Computed values

Formula	Symmetry	System	Theory	Remark	Formation energy with Fermi level in mid gap [eV]
ordered Mg0.5Zn0.5Se	R3m	aluminum substituting for magnesium (Al_Mg), Δμ at the growth limit of lowest defect ΔHf	r²SCAN+rVV10 with HSE06 band edges	-	-0.59
Ca2Sb	I4/mmm	germanium substituting for antimony (Ge_Sb), Δμ at the growth limit of lowest defect ΔHf	r²SCAN+rVV10 with HSE06 band edges	further charges may be stable	0.61
Ruddlesden-Popper Al2La2SrO7	-	lanthanum on the strontium site (La_Sr), Δμ at the growth limit of lowest defect ΔHf	r²SCAN with HSE06 band edges	further charges may be stable	-1.81
In2ZnTe3Se	P1	vacancy on the selenium sublattice (V_Se), Δμ at the growth limit of lowest defect ΔHf	r²SCAN+rVV10 with HSE06 band edges	further charges may be stable	1.52
ordered Sr0.25Ca0.75O	Pm-3m	iron substituting for calcium (Fe_Ca), Δμ at the growth limit of lowest defect ΔHf	r²SCAN with HSE06 band edges	-	1.51
SrSi7N10	Pc	vacancy on the silicon sublattice (V_Si), Wyckoff position 2a at (0.84, 0.4, 0.59), chemical potentials most favourable to the defect	r²SCAN with HSE06 band edges	-	5.85
Ba5Se4S	Immm	Ba vacancy, site 2a at 0 0 0, in the growth that favours it most	r²SCAN+rVV10 with HSE06 band edges	further charges may be stable	1.26
Bi2Te2O5(TeO3)2	P21/c	Pb on Bi's site, site 4e at 0.35 0.61 0.92, in the growth that favours it most	r²SCAN with HSE06 band edges	further charges may be stable	0.05
HfSnO4	Cmmm	Hf vacancy, in the growth that favours it most	r²SCAN with HSE06 band edges	-	7.05
Ga2Cu2TeS3	C2	vacancy on the sulfur sublattice (V_S), 4c site at fractional coordinates (0.25, 0.28, 0.75), growth optimized for forming this defect	r²SCAN with HSE06 band edges	further charges may be stable	1.54
Ba2Sc2(B2O5)(BO3)2	C2/c	Si on B's site, site 8f at 0.05 0.33 0.91, in the growth that favours it most	r²SCAN with HSE06 band edges	further charges may be stable	0.43
MgCaGe2O6	C2/c	hydrogen interstitial (H_i), Δμ at the growth limit of lowest defect ΔHf	r²SCAN with HSE06 band edges	-	0.45